First-principles data

Task: estimate the non-spin-polarized r2SCAN+rVV10//rev-vdW-DF2 result for the reaction cyclo[C(CH3)N(CH3)SiN(CH3)]* → SiN(C(CH3)(NCH3))(CH3)* on NiSi(010) (remark: the same calculation in rev-vdW-DF2 missed its lab check; these minima needn't be the lowest).
Answer: forward energy barrier measured from the nearest reactant-side minimum along the reaction path 0.202 eV and reverse reaction barrier, Eb,rev, from the minimum reached by downhill relaxation from the TS to the product side 0.072 eV

Task: estimate the non-spin-polarized r2SCAN+rVV10//rev-vdW-DF2 result for the CH3NHCH2CH2N(CH3)CH3* → CH3N(CH3)CH2CH2NCH3* + H* reaction on NiAl(100) (remark: the same calculation in rev-vdW-DF2 missed its lab check; these minima needn't be the lowest).
Answer: forward energy barrier measured from the nearest reactant-side minimum along the reaction path 0.796 eV and reverse reaction barrier, Eb,rev, from the minimum reached by downhill relaxation from the TS to the product side 1.157 eV

Q: What does non-spin-polarized r2SCAN+rVV10//rev-vdW-DF2 give for the reaction SiFN(CH3)2* → N(CH3)2* + SiF* on C54-TiSi2(131) (remark: the same calculation in rev-vdW-DF2 missed its lab check; these minima needn't be the lowest)?
A: The forward energy barrier measured from the nearest reactant-side minimum along the reaction path is 0.407 eV and the reverse reaction barrier, Eb,rev, from the minimum reached by downhill relaxation from the TS to the product side is 0.037 eV.

Q: What does non-spin-polarized r2SCAN+rVV10//rev-vdW-DF2 in VASP give for the reaction Zr(CH3CH(CH2)CH3)Cl3* → ZrCl3* + CH3CH(CH2)CH3* on D023-ZrAl3(110) (remark: the same calculation in rev-vdW-DF2 missed its lab check; these minima needn't be the lowest)?
A: The forward energy barrier measured from the nearest reactant-side minimum along the reaction path is 0.616 eV and the reverse reaction barrier, Eb,rev, from the minimum reached by downhill relaxation from the TS to the product side is -0.011 eV.